Calculations on Amm2 BaTiO₃(100)/Pm3̄m SrTiO₃(100) with r2SCAN+rVV10 yield a work of separation of 3.04 J/m² and a shortest distance across of 1.89 Å.

Calculations on Fm3̄m HfC(100)/C2/m Lu₂Si₂O₇(110) with r2SCAN+rVV10 (remark: this method failed a lab check: work of separation) yield a work of separation of 1.52 J/m².